crystal  symmetry  case  theory  remark  isotropic ¹⁴N hyperfine coupling a [MHz]  axial ¹⁴N hyperfine coupling b (A∥ = a + 2b) [MHz]  quadrupole coupling eQVzz/h of ¹⁴N [MHz]  field-gradient asymmetry η  net spin on the atom (in its Voronoi cell) [electrons]  net s spin on the atom (in its PAW sphere) [electrons]
β-Si3N4  P63/m  Al on Si's site next to a vacancy of N, charge +1, spin 1/2, on the N site with 3 Si at a mean 1.73 Å, about Cs symmetry, nucleus: N with 3 Si at 1.69 to 1.77 Å, 1.69 Å from the atom with the most spin  HSE06  this charge is never the stable one  14.2  2.34  -2.08  0.25  0.046  0.005